Calculated properties

DFT (r2SCAN) run on Ta (Im-3m), F trapped at a vacancy, F next to 5 Ta finished: vibrational energy ħω of F in the fixed host (lowest of three modes) = 26 meV, vibrational energy ħω of F in the fixed host (middle of three modes) = 26 meV, vibrational energy ħω of F in the fixed host (highest of three modes) = 40 meV
DFT (r2SCAN) run on tetragonal iridium dioxide (P4₂/mnm, tetragonal), interstitial F, most favorable position, F surrounded by 2 Ir and 6 O atoms finished: vibrational energy ħω of F in the fixed host (lowest of three modes) = 38 meV, vibrational energy ħω of F in the fixed host (middle of three modes) = 52 meV, vibrational energy ħω of F in the fixed host (highest of three modes) = 71 meV